DFT results

We ran HSE06 on r2SCAN geometries on a Zn atom (bonded to 4 O; 3.58 Å from the defect) (the lower in coupling of 2 such) at interstitial H (charge +1; as a hydroxyl; nearest metals Ga at 2.3 Å, Zn at 2.6 Å, Zn at 2.9 Å, Zn at 3.6 Å and Zn at 3.6 Å) in a-InGaZnO4 at a low density of 5.53 g/cm³ (remark: such values missed their lab check; a learned potential made the glass; includes a lasting rearrangement of the glass) and found that its ⁶⁷Zn quadrupolar coupling constant C_Q is -18.0 MHz.
We ran rev-vdW-DF2 on cyclo[CCCHCH(O)CHCH] adsorbed on Ru(10-15) (remark: this method missed its lab check) and found that its reaction energy to form it from the gases H2O, CH4 and H2 is 5.56 eV.
When a substitutional Te impurity at the O site in beta-gallium(III) oxide (O site in a shell of 3 Ga, mean radius 1.91 Å, charge states +1 and 0 with net moments of 1 μB and 0 μB respectively) is calculated with HSE06 (remark: one charge is never the lowest (negative U); such barriers missed their lab check, and real ones can be far lower), the classical thermal barrier for electron capture from the 1D configuration-coordinate model, starting charge state +1 is 0.26 eV and the Marcus barrier for conduction-band electron capture by the +1 charge state is 0.30 eV.
When CH3C(CH3)NC(CH3)N adsorbed on Cu(111) is calculated with r2SCAN+rVV10//rev-vdW-DF2 (remark: the same calculation in rev-vdW-DF2 missed its lab check), the reaction energy to form it from the gases CH4, NH3 and H2 is 5.65 eV.
When the Ruddlesden-Popper form of Sr2TiO4 ((001) film at +3% biaxial strain, space group Fmm2, the ideal Ruddlesden-Popper cell's axes a ≤ b) is calculated with PBEsol on r2SCAN+rVV10 geometries (remark: not checked against measurements; functionals give different space groups), the average Born effective charge of Sr along the a axis is 2.36 e, the average Born effective charge of Sr along the b axis is 2.36 e, the mean Born effective charge Z*cc of Sr is 2.74 e, the average Born effective charge of Ti along the a axis is 6.30 e, the average Born effective charge of Ti along the b axis is 6.30 e and the mean Born effective charge Z*cc of Ti is 5.30 e.
When slip by 1/6[11-2] on (111) in SiC in F-43m (in the glide set) is calculated with r²SCAN, the magnitude of the slip vector is 1.778 angstrom.
We ran harmonic transition-state theory on rev-vdW-DF2 on the reaction Mo((CH3)3CN)(NH2)* → Mo((CH3)3CN)* + NH2* on Mo/N-terminated β-Mo2N(001) (remark: this method missed its lab check on barriers; the program warned about an electronic state) and found that its log10(k1/s⁻¹), forward step, T = 200 °C is -1.0, its log10(k1/s⁻¹), forward step, T = 300 °C is 1.5, its log10(k1/s⁻¹), forward step, T = 400 °C is 3.3 and its lg(k_rev/s⁻¹) at 300 °C, site-normalised, unit coverages is 11.3.
When an O atom (bonded to 3 In and 1 Ga at 1.93 to 2.35 Å) in amorphous multicomponent oxide with In, Ga and Zn cations in a mole ratio of 5:1:6 (pristine, quenched model 4) is calculated with r²SCAN (remark: such values missed their lab check; a learned potential made the glass), the ¹⁷O quadrupolar coupling constant C_Q is -2.19 MHz and the electric-field-gradient (EFG) asymmetry η is 0.52.
When the reaction YCl3* + NH3(g) → YCl3(NH3)* at a top Y atom (originally bonded to 5 O) on Y2O3 (bixbyite), (111) surface, no adsorbates (simulation cell with a 1.94 nm² cross-section parallel to the surface) is calculated with HSE06-D3(BJ)//r2SCAN+rVV10 (remark: not checked against measurements; a state may be metastable), the reaction energy of the ligand's uptake is 0.10 eV.
We ran one-shot HSE06 on r2SCAN+rVV10 orbitals and geometries on a slab model of the monoclinic HfO2 (110) surface (P21/c, free-standing, 8 cation layers) (38 Å² surface cell, each side modified by 1 × (−3 O, +2 N)) (remark: not checked against measurements; the k-mesh can miss a band edge) and found that its E_vac − E_VBM averaged over both surfaces is 6.09 eV, its EA (average of both surfaces) is 1.56 eV and its calculated band-gap energy (counting any surface states) is 4.54 eV.
When the aqueous conversion of [Hf(CO3)(OH)2(H2O)3] (pentagonal bipyramidal, singlet, ligand bound by 2 O) to [Hf(HCO3)(OH)3(H2O)2] (octahedral, singlet, ligand bound by 1 O, protonated at O) (balanced by liquid water; ligand, in any protonation state: carbonate) is calculated with ωB97M-V/SMD//B3LYP-D4 with no outer waters (remark: not checked against measurements), the ΔG° at 25 °C is -0.9 kJ mol⁻¹.
We ran r2SCAN + T-matrix and Boltzmann transport on H on O's site in alpha-Al2O3 in R-3c (charge +1, no free-carrier scattering, 1e20 defects/cm³) (remark: this method missed its lab check on dopants that give free carriers; the defect's scattering is probably a little low) and found that its mean defect-induced phonon scattering rate at 2 THz is 0.29 ns⁻¹, its mean defect-induced phonon scattering rate at 3 THz is 1.5 ns⁻¹, its mean defect-induced phonon scattering rate at 4 THz is 5.2 ns⁻¹, its mean defect-induced phonon scattering rate at 6 THz is 31 ns⁻¹, its mean defect-induced phonon scattering rate at 8 THz is 63 ns⁻¹ and its mean defect-induced phonon scattering rate at 12 THz is 92 ns⁻¹.